{"compound": "CrV4TaO12", "space_group": "Cmmm, No. 65", "method": "PET-OMat-S (machine-learned potential)", "remark": "without LO-TO splitting", "top zone-centre optical mode [cm⁻¹]": 829}